| Crystal | Symmetry | System | Method | Remark | Surface energy per unit area [J/m2] |
|---|---|---|---|---|---|
| orthorhombic nickel monosilicide | No. 59 | (110) surface, 8.8 Å thick film | WC | doubtful: it includes the strain energy of another functional's geometry | 1.09 |